Calculated properties

Formula & Symmetry & Functional & ε$_{p}$ of occupied Cs states [eV] & Energy of the Cl p band bottom relative to the Cs p band top [eV] \\
\hline
cesium strontium chloride (CsSrCl$_{3}$) & Cmcm & r²SCAN+rVV10 & -5.66 & 4.09 \\